First-principles data

r2SCAN predicts that Yb2Au3Al5 (space group Cmc21) has a density of 9.47 g/cm³, an energy above competing phases of 14 meV/atom, a cohesive energy of 3.89 eV/atom and a states at Fermi level of 0.62 per eV per atom.

r2SCAN predicts that HgCdTe2 (space group R3m, #160) has a density of 6.67 g/cm³, an energy above competing phases of 4 meV/atom and a cohesive energy of 1.90 eV/atom.

SCAN gives KNbN2 (space group I-42d) a density of 3.66 g/cm³.

r2SCAN gives Ta3NbMo2C2N4 (space group P3m1) a density of 11.75 g/cm³, an energy above competing phases of 69 meV/atom, a cohesive energy of 7.22 eV/atom and a states at Fermi level of 0.14 per eV per atom.

r2SCAN+U gives AlTiBO5 (space group P21/c, #14) a density of 3.78 g/cm³ and an energy above competing phases of 8 meV/atom.

r2SCAN gives Sc3AgN (space group Pm-3m, #221) a density of 4.93 g/cm³, an energy above competing phases of 26 meV/atom, a cohesive energy of 4.95 eV/atom and a states at Fermi level of 0.70 per eV per atom.

r2SCAN+rVV10 predicts that Cs2RuOs(CN)6 (space group Fm-3m, #225) has a density of 4.24 g/cm³, an energy above competing phases of -18 meV/atom and a cohesive energy of 6.00 eV/atom.

r2SCAN predicts that GaAl3Se6 (space group P3, #143) has a density of 3.16 g/cm³, an energy above competing phases of 13 meV/atom and a cohesive energy of 3.79 eV/atom.

r2SCAN predicts that InGa3N4 (space group Pmn21, #31) has a density of 6.41 g/cm³, an energy above competing phases of 19 meV/atom and a cohesive energy of 4.26 eV/atom.

r2SCAN predicts that Mg2HfZr3N6 (space group C2/m, #12) has a density of 7.03 g/cm³, a cohesive energy of 6.36 eV/atom and a states at Fermi level of 0.225 per eV per atom.

r2SCAN+rVV10 gives CsScP2Se6 (space group P212121, #19) a density of 4.34 g/cm³ and a cohesive energy of 3.69 eV/atom.

r2SCAN+rVV10 gives KLiBa2Ag2Po3Te3 (space group Pmmn, #59) (spin polarization neglected) a density of 6.72 g/cm³, a cohesive energy of 3.40 eV/atom and a states at Fermi level of 0.10 per eV per atom.

r2SCAN predicts that Ca2Ir3In (space group R-3m) has a density of 11.14 g/cm³, an energy above competing phases of 103 meV/atom, a cohesive energy of 5.11 eV/atom and a states at Fermi level of 0.69 per eV per atom.

r2SCAN gives LiZn3 (space group P6/mmm) a density of 5.29 g/cm³, an energy above competing phases of 137 meV/atom, a cohesive energy of 1.53 eV/atom and a states at Fermi level of 0.26 per eV per atom.

r2SCAN+rVV10 gives MgZn3Sb4 (space group Pc) a density of 5.87 g/cm³, an energy above competing phases of 24 meV/atom and a cohesive energy of 2.38 eV/atom.

r2SCAN+U gives K2NiF5 (space group P212121) a density of 3.38 g/cm³ and an energy above competing phases of 11 meV/atom.

r2SCAN+rVV10 predicts that KCuThS3 (space group Cmcm) has a density of 4.88 g/cm³, an energy above competing phases of -19 meV/atom and a cohesive energy of 5.11 eV/atom.

r2SCAN gives Li3C12Te (space group P-3m1, #164) a density of 2.54 g/cm³, an energy above competing phases of 46 meV/atom, a cohesive energy of 6.34 eV/atom and a states at Fermi level of 0.14 per eV per atom.

r2SCAN+rVV10 predicts that Ge3Te2Se (space group Cm, #8) has a density of 5.94 g/cm³ and a cohesive energy of 3.40 eV/atom.

In the lab, FeSbO4 (rutile, P42/mnm) shows a density of 6 g/cm³ (powder). r2SCAN+U predicts that FeSbO4 (iron antimonate) (space group Pbcn, #60) has a density of 6.02 g/cm³.

r2SCAN predicts that Dy3Au3Sb4 (space group I-43d, #220) has a density of 10.79 g/cm³ and an energy above competing phases of -48 meV/atom.

r2SCAN gives CoNi3Ge3Sb9 (space group R-3, #148) a density of 7.26 g/cm³, a cohesive energy of 3.43 eV/atom and a states at Fermi level of 0.009 per eV per atom.

r2SCAN+rVV10 predicts that Sr2LaO3 (space group I4/mmm, #139) has a density of 5.94 g/cm³, an energy above competing phases of 49 meV/atom, a cohesive energy of 5.81 eV/atom and a states at Fermi level of 0.22 per eV per atom.

r2SCAN predicts that Ta3Be2GaC (space group F-43m) has a density of 11.58 g/cm³, an energy above competing phases of 101 meV/atom, a cohesive energy of 6.36 eV/atom and a states at Fermi level of 0.31 per eV per atom.

r2SCAN predicts that NaAgZn4Sc2O8 (space group R-3m, #166) has a density of 5.16 g/cm³, an energy above competing phases of 9 meV/atom and a cohesive energy of 4.75 eV/atom.

r2SCAN predicts that Y4Ir7Ge6 (space group Im-3m, #229) has a density of 12.15 g/cm³, an energy above competing phases of -71 meV/atom, a cohesive energy of 6.21 eV/atom and a states at Fermi level of 0.30 per eV per atom.

r2SCAN gives LaAsO4 (space group I41/amd) a density of 5.13 g/cm³, an energy above competing phases of 15 meV/atom and a cohesive energy of 5.62 eV/atom.

LDA gives CuTe2 (copper ditelluride) (space group Pa-3, #205) a density of 7.89 g/cm³, an energy above competing phases of 25 meV/atom and a states at Fermi level of 0.54 per eV per atom.

r2SCAN gives La2BeSiO6 (space group C2, #5) a density of 5.29 g/cm³ and a cohesive energy of 6.70 eV/atom.

r2SCAN gives Sm3O4F (space group R-3m) a density of 7.66 g/cm³ and an energy above competing phases of 17 meV/atom.

r2SCAN gives Pb2La2O7 (space group Fd-3m, #227) a density of 8.00 g/cm³ and a cohesive energy of 5.36 eV/atom.

r2SCAN predicts that PtSi2As2 (space group P21/c, #14) has a density of 7.24 g/cm³, an energy above competing phases of 136 meV/atom, a cohesive energy of 4.40 eV/atom and a states at Fermi level of 0.12 per eV per atom.